Calculated properties

At the RPBE//rev-vdW-DF2 level, the reaction SiI2CH3* → SiICH3* + I* on Si-terminated tetragonal MoSi2(112) (remark: not checked against measurements) shows a reaction energy with each species adsorbed separately of -0.31 eV.

According to rev-vdW-DF2, the reaction SiCl3* → SiCl2* + Cl* on Cu(111) (remark: not checked against measurements) has a reaction energy with each species adsorbed separately of -0.06 eV.

According to optB88-vdW//rev-vdW-DF2, the reaction Zr(CH3)(Cp)* → Zr(Cp)* + CH3* on Si-terminated ZrSi2(021) (axes c < a < b) (remark: this method puts whole depositions too far uphill) has a reaction energy with each species adsorbed separately of -1.11 eV.

According to optB88-vdW//rev-vdW-DF2, CH3CCH_ads → CH3CC_ads + H_ads on silicon-terminated NiSi2(111) (remark: not checked against measurements) has a reaction energy with each species adsorbed separately of 0.69 eV.

At the r2SCAN+rVV10 level, the etch step (*N)3Si(NH2) + HF(g) + H2O(g) → (*N)2SiF(NH2) + *NH + H2O(g) (HF breaking the Si-N back bond, with H2O as the proton's relay) on NH2/NH-terminated a-Si3N4 (4.3 NH2 nm⁻², 4.3 NH nm⁻²) (at the Si that starts bonded to N at 1.73, N at 1.73, N at 1.79 and N at 1.79 Å, whose 1.79 Å bond breaks, 1.16 nm² cell) (remark: not checked against measurements; its edge-sharing tetrahedra may be unusually reactive; one patch of a glass that a learned potential made; one site of one small amorphous model; the surface is metastable, as it has a lower form) shows an E(separated products) − E(separated reactants) of -0.62 eV and an energy of the adsorbed products relative to the separated reactants of -1.20 eV.

At the rev-vdW-DF2 level, the elementary step CoCl2* + SiI3* → CoCl* + SiClI3* on Si-terminated CoSi2(111) (remark: this method puts whole depositions too far uphill) shows a reaction energy with each species adsorbed separately of 0.96 eV.

At the rev-vdW-DF2 level, the reaction CH2CHCH* → C2H2* + CH2* on Ni-terminated δ-Ni2Si(100) (axes b < a < c) (remark: not checked against measurements) shows a reaction energy with each species adsorbed separately of 0.59 eV.

According to rev-vdW-DF2//r2SCAN+rVV10, the reaction MoO2Cl2 → MoO2Cl* + Cl* at a full inhibitor layer of butylphosphonic acid (bound by BuPO3H2 + OH* → PC4H10O3* + H2O; 3.3 per nm²) on a-HfO2 with a surface OH coverage of 6.7 per nm² (1.19 nm² cell) (remark: not checked against measurements; one patch of a glass that a learned potential made) has a final-state energy with products adsorbed, relative to reactants at infinite separation of -0.52 eV.

At the optB88-vdW//rev-vdW-DF2 level, the surface reaction CCHCHCC_ads → CCHCHC_ads + C_ads over Ru(10-11) (remark: not checked against measurements) shows a reaction energy with each species adsorbed separately of -0.95 eV.

At the r2SCAN+rVV10//rev-vdW-DF2 level, the reaction Rh(Me-amd)(CO)2* + O* → Rh(Me-amd)(CO)* + CO2* on Rh(111) (Me-amd: N,N'-dimethylacetamidinate) (remark: this method puts whole depositions too far uphill; the slab's lower magnetic state isn't used) shows a reaction energy with each species adsorbed separately of 0.71 eV.

According to RPBE//rev-vdW-DF2, acac(ads) → CH3CCHC(CH3)O(ads) + O(ads) on CoAl(110) with mixed Al/Co termination (acac: acetylacetonate) (remark: not checked against measurements) has a reaction energy with each species adsorbed separately of -0.24 eV.

According to optB88-vdW//rev-vdW-DF2, NHN* dissociation to N2* + H* at the (110) surface of molybdenum (remark: not checked against measurements) has a reaction energy with each species adsorbed separately of -0.33 eV.

According to optB88-vdW//rev-vdW-DF2, the reaction C2H6* → 2 CH3* on Al-terminated Al3Ta(110) (remark: not checked against measurements) has a reaction energy with each species adsorbed separately of 0.09 eV.

According to r2SCAN+rVV10//rev-vdW-DF2, IrCl3(a) + BH2(a) → IrCl2(a) + BH2Cl(a) on an Ir(111) surface (remark: this method puts whole depositions too far uphill; a bond is so stretched that an adsorbate may be little more than its pieces) has a reaction energy with each species adsorbed separately of 0.04 eV.

According to rev-vdW-DF2//r2SCAN+rVV10, the etch step (*Si)SiF3 → *SiF + SiF2(g) (SiF2 leaving; once the site has reacted with 2 HF) on Si(100)-(2×1):H with one H on each dimer atom (1.18 nm² cell) (remark: not checked against measurements) has an energy change of the surface reaction up to the adsorbed products, without desorption of 1.52 eV.

According to RPBE//rev-vdW-DF2, cleavage of fluorine from surface-bound SiFCH3, with SiCH3 and F both staying adsorbed, on TaSi2(10-12) terminated by silicon (remark: not checked against measurements) has a reaction energy with each species adsorbed separately of -0.29 eV.

According to r2SCAN+rVV10//rev-vdW-DF2, CH3N(C)CH* dissociation into CH3NC* and CH* on Ni(111) (remark: not checked against measurements) has a reaction energy with each species adsorbed separately of -0.72 eV.

At the HSE06-D3(BJ)//r2SCAN+rVV10 level, the reaction O-H* + CoCp2 → O-Co(C5H5)* + CpH (CoCp2 = bis(cyclopentadienyl)cobalt) at a full inhibitor layer of (dimethylamino)trimethylsilane (bound by SiMe3(NMe2) + H* → SiC3H9* + C2H7N; 2.8 per nm²) on a-SiO2 with a surface OH coverage of 4.1 per nm² (1.45 nm² cell) (remark: not checked against measurements; a spectator ligand has slipped on or left its metal; one patch of a glass that a learned potential made; the slab has a lower form) shows a final-state energy with products adsorbed, relative to reactants at infinite separation of 2.44 eV.

At the RPBE//rev-vdW-DF2 level, the formation of Mo(HBr)(NH)Br3* from Mo(NH2)Br4* on the Mo/N-terminated (001) surface of β-Mo2N (remark: this method puts whole depositions too far uphill) shows a reaction energy with each species adsorbed separately of 1.43 eV.

At the RPBE//rev-vdW-DF2 level, IrF6(ads) → IrF5(ads) + F(ads) on IrAl(110) with mixed Al/Ir termination (remark: this method puts whole depositions too far uphill; the surface itself rearranges) shows a reaction energy with each species adsorbed separately of -2.32 eV.

At the rev-vdW-DF2//r2SCAN+rVV10 level, the reaction [C6H6N]* + MoCp2H2 → H* + [C6H6N]MoH(C5H5)2 (MoCp2H2 = bis(cyclopentadienyl)dihydridomolybdenum) at a full inhibitor layer of aniline (bound by aniline + OH* → C6H6N* + H2O; 4.5 per nm²), less one molecule per cell, on amorphous Al2O3 with 7.2 OH per nm² (1.11 nm² cell) (remark: not checked against measurements; one patch of a glass that a learned potential made; the slab has a lower form) shows a ΔE, separated reactants → separated products of 1.46 eV.

According to rev-vdW-DF2, SiCl3N(CH3)2(ads) → SiCl2N(CH3)2(ads) + Cl(ads) on NiSi(111) with mixed Ni/Si termination (remark: not checked against measurements) has a reaction energy with each species adsorbed separately of -1.77 eV.

At the RPBE//r2SCAN+rVV10 level, the reaction PH2* → PH* + H* (decomposition of an adsorbed fragment; the group's H moves to a surface Si atom that is two bonds from its site) at two neighbouring atoms of a step's edge (Si-PH2 and bare Si) on otherwise H-passivated 4H-SiC(000-1) surface with bilayer-high steps (2.62 nm² cell) (remark: not checked against measurements) shows a reaction energy (ΔE_rxn) of -0.20 eV.

At the rev-vdW-DF2 on r2SCAN+rVV10 geometries level, the reaction Si-N + H2O → Si-OH + H-N of one molecule with one Si-N bond in Hf2Si2O5N2 in the amorphous state (at one 1.7 Å bond picked as typical, with the attacked Si bonded to 2 O and 2 N, and the leaving N to 3 Si at angles of 122° and 123° to the bond) (remark: the same calculation in r2SCAN+rVV10 missed its lab check on reaction energies; a learned potential made the glass; other bonds change too; the search is unsure in glasses with a metal; the attacked bond doesn't fully break) shows a reaction energy relative to the gas-phase molecule and the pristine glass (negative = exothermic) of 0.31 eV.